Calculated properties

DD-PBE0 on HSE06 geometries predicts that Mg on Ti's site next to a vacancy of O in rutile TiO2 (space group P42/mnm) (charge +1, spin 1/2, about C1 symmetry, nucleus: Ti with 6 O at 1.86 to 2.04 Å, 4.51 Å from the atom with the most spin) (remark: this charge is never the stable one) has an isotropic ⁴⁷Ti hyperfine coupling a of -0.32 MHz, an axial ⁴⁷Ti hyperfine coupling b (A∥ = a + 2b) of -0.12 MHz, a quadrupole coupling eQVzz/h of ⁴⁷Ti of -21.8 MHz and a net spin on the atom (in its Voronoi cell) of 0.001 electrons.